Calculated properties

amorphous InSnZnO with metal composition In:Sn:Zn = 4:1:1 in atomic ratio / r2SCAN (remark: a learned potential made the glass) / average bonded In-O interatomic distance 2.189 Å / average bonded Sn-O interatomic distance 2.076 Å / average bonded Zn-O interatomic distance 2.045 Å